Calculated properties

Calculations on a slab model of the monoclinic HfO2 (111) surface (P21/c, free-standing, 6 cation layers) (bare, 1 Ti_Hf per 49 Å² cell, dopants in the second cation layer) with r2SCAN+rVV10 (remark: this method missed its lab check) yield an energy of Ti segregation from the film's central layers (negative if exothermic) of -0.133 eV per Ti.